BaSrNb<sub>2</sub>O<sub>6</sub> (Fm-3m), under an applied pressure of 2.5 GPa by PET-OMat-S (machine-learned potential) (remark: without LO-TO splitting) => maximum zone-center phonon frequency (no LO-TO splitting) 752 cm^-1
FeRh3Al2 (P4/mmm), -1.5% uniaxial strain along [100] by DFT-r2SCAN => magnetic moment 0.7 μ_B/atom
Au<sub>3</sub>AgZn<sub>2</sub> (P4/mmm) by DFT-PBEsol => atomic volume 16 Å³/atom
SiAsS (P-1), uniaxial [100] strain of +2.4% by vdW-DF3-opt1 => atomic volume 23 Å³/atom